At the HISS level, an interfacial N dangling bond backed by three Ga, with F added, in Si3N4 on the polar faces of Al0.25Ga0.75N (1.0 Å deep in Al0.25Ga0.75N, interface 2, N-face (000-1) Al0.25Ga0.75N/Si3N4) (remark: one site in one model; the site was built around H, so may be tight; a lower structure may be missing; a nearby site is lower; a lower state of another sort isn't counted; not checked against measurements) shows a detachment energy of fluorine as a free atom, with the charge state staying at 0 of 1.97 eV and a binding energy (BE) relative to gas-phase atomic F (E_F − E_VBM = 0 in Al0.25Ga0.75N, positive means bound) of 1.97 eV.

At the HISS level, O-site C with added F close to the a-Al2O3/a-InGaZnO4 interface (d_int = 6.3 Å (in a-InGaZnO4, from interface #2)) (remark: one site in one model; includes a wider rearrangement of the stack; a lower state of another sort isn't counted; an unsure charge correction; its depth differs with its charge; not checked against measurements) shows a F binding energy with E_F at the valence band edge of a-InGaZnO4 (free-atom reference, positive = bound) of 0.53 eV, a dissociation energy for release of a free F atom, E_F at midgap of a-InGaZnO4 of 2.30 eV and an E_b(F) at E_F = E_C of a-InGaZnO4 (vs. free F atom, E_b > 0 means bound) of 5.64 eV.

At the r2SCAN+rVV10 level, (V_S + F) near the interface of monolayer MoS2 with an overlying amorphous SiO2 film (z = 1.5 Å into the MoS2 monolayer, with z = 0 at interface 1) (remark: one site in one model; not checked against measurements) shows a detachment energy of fluorine as a free atom, with the charge state staying at 0 of 4.49 eV, a binding energy of F relative to the free atom (positive = bound), Fermi energy at the valence band edge of monolayer MoS2 of 5.45 eV and an E_bind (free F atom reference, >0 = bound), E_F at midgap of single-layer MoS2 of 4.58 eV.

According to DFT-HSE06, an O vacancy with added F near the interface of amorphous Al2O3 on β-Ga2O3(-201) (1.0 Å into the amorphous Al2O3 from interface 2) (remark: one site in one model; a lower structure may be missing; not checked against measurements) has a binding energy (positive if bound) relative to a free F atom (Fermi level at the VBM of β-Ga2O3) of 2.35 eV, a binding energy (positive if bound) relative to a free F atom (Fermi level at mid-gap of β-Ga2O3) of 4.45 eV and a binding energy (positive if bound) relative to a free F atom (Fermi level at the CBM of β-Ga2O3) of 6.54 eV.

According to HISS, a V_O–F complex near the Al2O3/4H-SiC(0001) interface (in a-Al2O3 0.8 Å from interface 1, the Si-face 4H-SiC(0001)/a-Al2O3 interface) (remark: one site in one model; includes a wider rearrangement of the stack; not checked against measurements) has a detachment energy of fluorine as a free atom, with the charge state staying at 0 of 4.28 eV, an E_bind(F) (isolated-atom reference, exothermic positive, E_F at midgap of 4H-SiC) of 6.43 eV and a binding energy with respect to free atomic fluorine for a Fermi level at the 4H-SiC conduction-band edge (positive means favourable) of 5.35 eV.

At the DFT-r2SCAN level, V_O with added F near the a-La2O3/a-SiO2 interface (d_int = 1.8 Å (in a-La2O3, from interface #1)) (remark: one site in one model; the defect moves or rebonds away from this site; a lower structure may be missing; includes a wider rearrangement of the stack; an unsure charge correction; not checked against measurements) shows a F binding energy with E_F at the valence band edge of a-La2O3 (free-atom reference, positive = bound) of 5.13 eV.

According to HISS, an O vacancy with added F near the interface of amorphous Hf0.5Zr0.5O2 on amorphous SiO2 (0.3 Å into the amorphous Hf0.5Zr0.5O2 from interface 1) (remark: one site in one model; not checked against measurements) has a detachment energy of fluorine as a free atom, with the charge state staying at +1 of 7.11 eV and a detachment energy of fluorine as a free atom, with the charge state staying at 0 of 4.85 eV.

At the HISS level, an O dangling bond (backed by one Si) with added F near the interface of SiO2 on Si0.75Ge0.25(001) strained to Si (d_int = 5.4 Å (in a-SiO2, from interface #1)) (remark: one site in one model; the site was built around H, so may be tight; a lower structure may be missing; the passivant doesn't stay bonded at the defect; the defect moves or rebonds away from this site; not checked against measurements) shows a detachment energy of fluorine as a free atom, with the charge state staying at -1 of 2.36 eV, a binding energy (BE) relative to gas-phase atomic F (E_F − E_VBM = 0 in Si0.75Ge0.25, positive means bound) of 2.36 eV, an E_bind(F) (isolated-atom reference, exothermic positive, E_F at midgap of Si0.75Ge0.25) of 2.36 eV and a binding energy relative to an isolated F atom with the Fermi level at the conduction band minimum of Si0.75Ge0.25 (positive = bound) of 2.36 eV.